Relaxed structures from a DFT study of S on As's site at the As core of the 30° Shockley partial in AlAs (F-43m)

They can include metastable forms and reference structures, such as a clean host or a free molecule. Learned potentials proposed many of the starting structures, and made any amorphous part.

The defect in the dipole's cell (Al288As287S, charge -1), relaxed in r2SCAN:
576
Lattice="21.4726 -19.6914 0.9582 20.3661 19.6914 -0.876 0 0 16.0645" pbc="T T T"
As 12.512 9.413 -0.374
Al 14.849 10.227 -0.252
Al 28.774 10.272 -0.314
As 17.218 6.141 -0.205
As 24.191 6.139 -0.175
Al 19.542 6.954 -0.172
Al 26.502 6.961 -0.231
As 19.52 9.414 -0.184
As 26.472 9.42 -0.233
Al 21.842 10.234 -0.179
As 14.875 12.692 -0.224
Al 24.167 13.518 -0.176
Al 24.258 3.68 -0.12
As 21.848 12.697 -0.142
Al 17.208 13.508 -0.148
As 17.271 15.968 -0.056
As 24.187 15.991 -0.096
Al 15.12 0.406 0.009
Al 22.067 0.4 0.025
Al 19.603 16.802 -0.03
As 12.836 -0.425 0.067
Al 12.958 -2.876 0.238
Al 26.907 -2.863 0.222
As 29.342 -6.959 0.385
Al 10.719 -6.168 0.425
As 10.683 -3.733 0.39
As 31.69 -3.6 0.372
Al 31.67 -6.085 0.476
As 8.403 -6.974 0.596
Al 6.124 -2.872 0.712
Al 34.044 -2.82 0.831
S 6.192 -0.455 0.886
Al 4.001 0.395 0.954
As 41.26 -0.428 1.093
Al 38.966 0.412 1.146
As 34.21 -0.375 1.232
As 4.276 2.841 1.215
Al 6.63 3.656 1.307
As 6.667 6.124 1.391
Al 34.544 3.752 1.479
As 34.586 6.201 1.512
As 32.236 3.025 1.636
Al 9.012 6.922 1.556
Al 11.348 10.262 1.611
As 9.38 -0.53 1.738
As 11.428 2.812 1.685
As 13.704 6.133 1.71
Al 29.955 7.027 1.657
As 29.936 9.475 1.674
Al 13.748 3.667 1.787
Al 27.724 3.69 1.828
As 20.709 6.134 1.843
As 27.665 6.153 1.77
Al 16.035 6.95 1.789
Al 23.026 6.952 1.833
As 16.023 9.413 1.768
As 22.996 9.411 1.825
Al 18.351 10.228 1.822
Al 25.311 10.232 1.783
As 25.301 12.69 1.82
As 30.08 -0.429 1.918
As 18.454 2.861 1.888
As 25.422 2.862 1.892
Al 20.772 3.675 1.901
As 18.368 12.69 1.86
Al 20.693 13.51 1.878
As 23.257 -0.423 2.033
Al 11.59 0.365 2.037
Al 18.573 0.405 2.031
Al 25.561 0.404 2.002
As 20.745 15.971 1.967
Al 23.067 16.802 1.953
As 16.261 -0.41 2.056
As 18.758 -16.817 2.214
Al 21.075 -15.988 2.181
Al 21.14 -6.151 2.246
As 21.08 -3.694 2.172
Al 16.407 -2.865 2.184
Al 23.397 -2.878 2.179
As 21.145 -13.528 2.253
Al 16.528 -12.687 2.308
Al 23.471 -12.713 2.267
As 23.495 -10.252 2.287
As 16.533 -10.232 2.326
Al 18.846 -9.42 2.283
Al 25.824 -9.442 2.332
As 18.824 -6.964 2.258
As 25.815 -6.98 2.297
Al 14.166 -6.138 2.326
As 14.105 -3.683 2.264
As 28.098 -3.693 2.27
Al 30.419 -2.831 2.307
Al 32.21 0.673 2.304
Al 11.884 -9.403 2.442
As 11.855 -6.947 2.448
Al 28.142 -6.152 2.368
Al 9.523 -2.849 2.392
As 30.498 -10.287 2.472
As 32.839 -6.948 2.516
Al 7.235 -6.162 2.611
Al 35.183 -6.16 2.731
As 7.24 -3.704 2.687
As 35.238 -3.698 2.82
Al 37.593 -2.887 2.918
As 2.894 -0.426 2.977
Al 0.581 0.415 3.029
Al 7.594 0.405 2.985
As 37.813 -0.432 3.13
Al 35.513 0.373 3.224
As 7.798 2.843 3.342
As 35.665 2.855 3.446
Al 33.429 7.015 3.531
Al 10.187 3.591 3.623
As 10.18 6.077 3.603
As 12.514 9.416 3.644
Al 31.142 3.834 3.675
As 31.101 6.269 3.661
Al 12.511 6.937 3.696
Al 28.776 10.272 3.697
As 14.94 2.853 3.83
As 28.888 2.864 3.824
As 17.211 6.131 3.812
As 24.193 6.139 3.838
Al 19.536 6.946 3.845
Al 26.503 6.967 3.782
As 19.515 9.407 3.832
As 26.472 9.425 3.781
Al 14.848 10.233 3.765
Al 21.837 10.226 3.838
As 14.87 12.7 3.793
Al 24.162 13.508 3.85
As 21.948 2.857 3.916
Al 17.268 3.671 3.879
Al 24.255 3.679 3.892
As 21.844 12.687 3.877
Al 17.205 13.512 3.871
As 24.205 15.97 3.937
As 19.78 -0.419 4.03
As 26.691 -0.422 4.042
Al 15.051 0.398 4.047
Al 22.082 0.4 4.023
Al 28.993 0.385 3.962
As 17.262 15.973 3.968
Al 19.596 16.805 3.99
As 12.719 -0.422 4.137
As 22.233 -16.816 4.177
Al 17.601 -15.995 4.236
Al 24.572 -16.007 4.189
As 17.595 -3.692 4.186
As 24.578 -3.703 4.209
Al 19.903 -2.874 4.164
Al 26.898 -2.871 4.245
As 17.671 -13.53 4.3
As 24.637 -13.542 4.27
Al 19.986 -12.708 4.267
Al 26.971 -12.724 4.346
As 20.005 -10.247 4.288
Al 15.371 -9.417 4.339
Al 22.326 -9.432 4.29
As 15.346 -6.965 4.315
As 22.31 -6.973 4.262
Al 24.635 -6.161 4.291
Al 17.655 -6.147 4.262
Al 12.931 -2.87 4.274
As 27 -10.256 4.354
As 13.061 -10.231 4.417
As 29.346 -6.953 4.4
As 31.704 -3.59 4.383
Al 29.335 -9.432 4.456
Al 10.685 -6.116 4.466
Al 31.674 -6.08 4.489
As 10.618 -3.641 4.463
As 8.388 -6.966 4.605
Al 6.156 -2.897 4.757
Al 34.08 -2.85 4.833
As 6.358 -0.434 4.927
Al 32.276 0.673 4.893
Al 4.057 0.425 5.002
As 41.24 -0.421 5.1
Al 38.934 0.411 5.169
As 4.257 2.878 5.246
As 34.412 -0.442 5.265
Al 6.607 3.685 5.337
As 6.662 6.147 5.41
Al 34.566 3.758 5.473
As 34.593 6.205 5.517
Al 9.008 6.933 5.578
Al 11.347 10.266 5.627
As 11.392 2.784 5.714
As 32.277 3.005 5.655
As 13.694 6.117 5.731
Al 29.948 7.03 5.686
As 29.932 9.474 5.693
Al 13.735 3.647 5.809
Al 27.714 3.691 5.816
As 27.659 6.152 5.782
Al 16.028 6.941 5.806
Al 23.027 6.948 5.847
As 16.018 9.405 5.782
As 22.994 9.405 5.842
Al 18.348 10.223 5.837
Al 25.309 10.22 5.803
As 25.297 12.674 5.845
As 18.464 2.86 5.9
As 25.413 2.86 5.904
Al 20.78 3.674 5.915
As 20.711 6.132 5.857
As 18.366 12.684 5.874
Al 20.689 13.508 5.894
As 16.32 -0.422 6.021
As 30.273 -0.362 5.962
Al 18.615 0.404 6.02
Al 25.529 0.402 6.028
As 20.742 15.969 5.979
Al 23.062 16.808 5.964
As 23.234 -0.428 6.052
As 18.75 -16.817 6.229
Al 21.071 -15.99 6.197
As 21.077 -3.696 6.186
Al 16.43 -2.877 6.186
Al 23.392 -2.882 6.195
Al 11.638 0.367 6.234
As 21.144 -13.529 6.268
Al 16.533 -12.685 6.319
Al 23.472 -12.714 6.279
As 23.497 -10.25 6.301
As 16.534 -10.231 6.338
Al 18.847 -9.42 6.298
As 18.823 -6.964 6.272
As 25.823 -6.971 6.315
Al 14.182 -6.167 6.328
Al 21.138 -6.152 6.261
As 14.135 -3.714 6.251
As 28.122 -3.671 6.283
Al 30.449 -2.794 6.32
Al 11.893 -9.446 6.434
Al 25.827 -9.436 6.353
As 11.879 -7.004 6.415
Al 28.152 -6.137 6.384
As 30.498 -10.279 6.49
As 32.837 -6.945 6.532
Al 9.542 -2.997 6.613
Al 7.238 -6.2 6.651
As 7.231 -3.757 6.749
Al 35.179 -6.157 6.757
As 35.225 -3.695 6.86
Al 37.576 -2.877 6.942
As 2.862 -0.418 6.974
Al 0.569 0.419 7.032
Al 7.364 0.423 7.066
As 37.765 -0.417 7.172
As 9.547 -0.608 7.287
Al 35.464 0.438 7.303
As 7.779 2.851 7.353
As 35.661 2.898 7.472
Al 33.429 6.996 7.545
As 10.175 6.081 7.62
Al 10.172 3.596 7.656
Al 31.118 3.766 7.667
As 31.109 6.217 7.667
Al 12.508 6.938 7.714
As 12.512 9.416 7.659
Al 28.771 10.248 7.722
As 14.968 2.856 7.84
As 28.852 2.886 7.83
As 17.219 6.14 7.827
Al 26.5 6.951 7.802
As 19.516 9.41 7.848
As 26.468 9.407 7.8
Al 14.849 10.228 7.781
As 14.873 12.692 7.807
Al 29.024 0.435 7.914
As 21.951 2.855 7.934
Al 17.286 3.683 7.89
Al 24.259 3.676 7.911
As 24.189 6.134 7.856
Al 19.543 6.951 7.859
Al 21.836 10.226 7.854
As 21.838 12.685 7.894
Al 17.206 13.508 7.884
Al 24.154 13.506 7.867
As 26.723 -0.413 8.03
Al 15.237 0.408 8.042
Al 22.077 0.398 8.047
As 17.265 15.968 7.975
As 24.18 15.963 7.953
Al 19.595 16.804 8.001
As 12.993 -0.467 8.113
As 19.776 -0.419 8.052
As 22.225 -16.811 8.196
Al 24.558 -15.986 8.218
As 17.599 -3.695 8.202
As 24.583 -3.697 8.223
Al 19.906 -2.875 8.181
Al 17.606 -15.985 8.256
As 17.671 -13.522 8.317
As 24.632 -13.526 8.291
Al 19.987 -12.704 8.283
As 20.005 -10.243 8.304
Al 22.327 -9.43 8.305
As 15.346 -6.975 8.333
As 22.312 -6.97 8.278
Al 17.655 -6.152 8.278
Al 24.637 -6.157 8.307
Al 13.014 -2.93 8.283
Al 26.906 -2.864 8.254
Al 26.972 -12.728 8.376
As 27 -10.258 8.377
As 13.056 -10.247 8.433
Al 15.368 -9.429 8.355
As 29.342 -6.953 8.418
As 31.691 -3.596 8.404
Al 29.332 -9.431 8.475
Al 10.749 -6.306 8.475
Al 31.67 -6.082 8.508
As 10.777 -3.899 8.477
As 8.402 -7.003 8.634
Al 6.117 -2.877 8.784
Al 34.045 -2.817 8.862
As 6.194 -0.42 9.033
Al 3.943 0.43 9.04
As 41.248 -0.424 9.107
Al 38.959 0.414 9.167
As 34.214 -0.372 9.261
As 4.239 2.88 9.267
Al 6.613 3.646 9.373
As 6.663 6.119 9.438
Al 34.544 3.753 9.51
As 34.584 6.202 9.543
Al 9.005 6.926 9.599
Al 11.346 10.264 9.644
As 11.446 2.808 9.709
As 32.235 3.025 9.667
As 13.71 6.135 9.742
Al 29.953 7.014 9.691
As 29.938 9.458 9.711
Al 13.767 3.672 9.818
As 27.662 6.145 9.804
Al 16.04 6.952 9.822
As 16.022 9.414 9.8
Al 25.312 10.226 9.817
As 9.621 -0.633 9.86
As 18.468 2.864 9.917
As 25.42 2.859 9.925
Al 20.782 3.679 9.931
Al 27.722 3.684 9.861
As 20.713 6.136 9.874
Al 23.029 6.951 9.865
As 22.997 9.409 9.857
Al 18.35 10.228 9.855
As 18.361 12.688 9.893
As 25.308 12.68 9.854
Al 20.684 13.508 9.911
As 30.079 -0.428 9.951
Al 25.558 0.401 10.035
As 20.727 15.967 9.999
Al 23.044 16.804 9.978
As 16.355 -0.421 10.08
As 23.253 -0.423 10.067
Al 11.819 0.384 10.067
Al 18.638 0.409 10.059
As 18.751 -16.814 10.246
Al 21.067 -15.984 10.214
As 21.079 -3.693 10.204
Al 16.454 -2.878 10.212
Al 23.396 -2.878 10.211
As 21.142 -13.524 10.285
Al 16.527 -12.688 10.339
Al 23.467 -12.707 10.301
As 23.492 -10.246 10.32
Al 18.845 -9.421 10.315
As 18.822 -6.964 10.291
As 25.813 -6.979 10.334
Al 21.139 -6.151 10.278
As 14.167 -3.725 10.292
As 28.096 -3.691 10.304
Al 30.419 -2.83 10.34
Al 32.212 0.672 10.335
As 16.53 -10.233 10.359
Al 25.824 -9.442 10.375
Al 14.194 -6.178 10.355
Al 28.14 -6.151 10.402
Al 9.599 -3.037 10.443
As 30.497 -10.283 10.506
Al 11.906 -9.479 10.473
As 11.907 -7.049 10.478
As 32.838 -6.947 10.548
Al 7.25 -6.184 10.662
As 7.265 -3.737 10.741
Al 35.181 -6.159 10.763
As 35.235 -3.697 10.852
Al 37.588 -2.885 10.95
As 2.789 -0.424 11.014
Al 7.576 0.315 11.037
Al 0.517 0.423 11.069
As 37.814 -0.43 11.16
Al 35.513 0.375 11.256
As 7.84 2.776 11.364
As 35.661 2.858 11.481
As 10.187 6.068 11.628
Al 33.432 7.003 11.575
Al 10.205 3.576 11.668
Al 31.142 3.83 11.709
As 31.101 6.264 11.697
Al 12.513 6.938 11.727
As 12.514 9.417 11.674
Al 28.778 10.259 11.737
As 17.22 6.14 11.843
Al 26.503 6.963 11.816
As 26.473 9.419 11.816
Al 14.848 10.234 11.797
As 14.867 12.701 11.826
As 14.965 2.861 11.858
As 28.887 2.862 11.858
Al 17.285 3.681 11.908
Al 24.256 3.679 11.926
As 24.193 6.138 11.872
Al 19.544 6.952 11.876
As 19.518 9.41 11.864
Al 21.839 10.227 11.869
As 21.843 12.686 11.906
Al 17.201 13.511 11.903
Al 24.16 13.509 11.874
As 24.198 15.965 11.95
Al 28.991 0.384 11.996
As 21.949 2.858 11.951
As 17.254 15.972 12.001
Al 19.584 16.806 12.02
As 12.9 -0.442 12.118
As 19.79 -0.417 12.084
As 26.687 -0.422 12.077
Al 15.171 0.408 12.058
Al 22.089 0.402 12.065
As 22.214 -16.809 12.215
Al 24.549 -15.983 12.231
As 17.608 -3.692 12.233
As 24.575 -3.7 12.244
Al 19.912 -2.873 12.204
Al 17.597 -15.993 12.27
As 17.667 -13.527 12.335
As 24.629 -13.524 12.311
Al 19.983 -12.706 12.302
As 20.001 -10.244 12.323
Al 22.323 -9.431 12.326
As 22.307 -6.971 12.298
Al 24.632 -6.159 12.326
Al 17.661 -6.148 12.301
Al 12.99 -2.9 12.282
Al 26.896 -2.87 12.279
Al 26.976 -12.742 12.397
As 27.002 -10.267 12.396
Al 15.374 -9.423 12.38
As 15.354 -6.971 12.364
As 29.345 -6.954 12.434
As 31.703 -3.59 12.416
As 13.067 -10.247 12.475
Al 29.333 -9.434 12.492
Al 10.736 -6.225 12.477
Al 31.673 -6.081 12.523
As 10.729 -3.796 12.455
As 8.405 -6.983 12.651
Al 6.137 -2.86 12.779
Al 34.08 -2.85 12.866
Al 32.279 0.671 12.925
As 6.242 -0.413 13.013
Al 3.981 0.423 13.005
As 41.216 -0.422 13.153
Al 38.918 0.412 13.213
As 34.416 -0.442 13.299
As 4.251 2.872 13.264
Al 6.638 3.592 13.371
As 6.676 6.08 13.447
Al 34.566 3.758 13.513
As 34.593 6.206 13.565
Al 9.009 6.913 13.605
As 9.467 -0.567 13.709
As 11.439 2.8 13.733
As 32.277 3.003 13.689
Al 29.949 7.03 13.722
As 29.937 9.473 13.733
Al 11.345 10.26 13.659
Al 13.753 3.666 13.836
As 13.708 6.132 13.758
As 27.66 6.153 13.817
Al 16.037 6.951 13.837
As 16.023 9.413 13.814
Al 25.315 10.233 13.834
As 18.465 2.864 13.936
As 25.413 2.861 13.939
Al 20.78 3.678 13.95
Al 27.714 3.692 13.85
As 20.714 6.137 13.891
Al 23.03 6.954 13.881
As 23 9.413 13.873
Al 18.352 10.227 13.869
As 18.367 12.687 13.905
As 25.31 12.691 13.868
Al 20.69 13.509 13.921
As 30.274 -0.363 13.994
As 20.737 15.968 14.007
Al 23.055 16.802 13.969
As 16.317 -0.413 14.093
As 23.232 -0.425 14.096
Al 11.653 0.346 14.081
Al 18.613 0.409 14.074
Al 25.528 0.403 14.066
Al 21.062 -15.986 14.231
As 21.076 -3.693 14.229
Al 16.432 -2.869 14.229
Al 23.391 -2.879 14.232
As 18.742 -16.816 14.265
As 21.14 -13.526 14.304
Al 23.467 -12.711 14.321
As 23.495 -10.248 14.338
Al 18.845 -9.418 14.336
As 18.821 -6.961 14.315
As 25.822 -6.971 14.347
Al 21.137 -6.15 14.299
As 14.138 -3.699 14.305
As 28.122 -3.671 14.316
Al 16.532 -12.683 14.358
As 16.532 -10.228 14.382
Al 25.826 -9.436 14.386
Al 14.183 -6.153 14.371
Al 28.151 -6.137 14.416
Al 9.57 -2.871 14.434
Al 30.449 -2.794 14.352
As 30.497 -10.293 14.52
Al 11.897 -9.44 14.49
As 11.885 -6.999 14.486
As 32.835 -6.95 14.565
Al 7.249 -6.161 14.681
Al 35.177 -6.159 14.79
As 7.266 -3.704 14.753
As 35.223 -3.697 14.894
Al 37.575 -2.879 14.978
As 2.847 -0.426 15.008
Al 7.648 0.283 15.057
Al 0.557 0.42 15.08
As 37.763 -0.42 15.218
Al 35.463 0.435 15.342
As 7.815 2.747 15.413
As 35.662 2.894 15.509
As 10.179 6.062 15.644
Al 33.427 7.011 15.589
Al 10.189 3.568 15.68
Al 31.12 3.768 15.701
As 31.111 6.22 15.703
Al 12.508 6.933 15.741
Al 29.027 0.437 15.946
As 14.957 2.862 15.875
As 28.854 2.888 15.864
Al 17.276 3.681 15.925
As 21.948 2.858 15.97
As 19.76 -0.416 16.106
As 26.727 -0.412 16.063
As 22.228 -16.812 16.226
Al 24.568 -16.002 16.235
Al 19.896 -2.872 16.222
Al 17.605 -15.986 16.293
As 24.636 -13.539 16.327
Al 19.986 -12.704 16.319
As 20.007 -10.244 16.339
Al 22.327 -9.429 16.34
As 22.313 -6.969 16.312
Al 24.637 -6.155 16.339
Al 17.649 -6.143 16.32
As 17.587 -3.686 16.252
As 24.585 -3.695 16.256
As 17.671 -13.524 16.353
Al 26.978 -12.742 16.389
As 27.002 -10.268 16.402
Al 15.364 -9.414 16.396
As 15.337 -6.958 16.382
As 13.052 -10.227 16.492
Al 29.334 -9.438 16.503
